DFT results

Crystal & Method & Remark & Valence-band offset (Ge minus Si0.90625Sn0.09375) [eV] & Calculated band gap of Si0.90625Sn0.09375 [eV] \\
\hline
Ge/Si1−xSnx (x = 0.09375) grown on Ge(001) & HSE06 + spin-orbit coupling & the electron barrier from the first layer into the second missed its lab check & 0.484 & 0.662 \\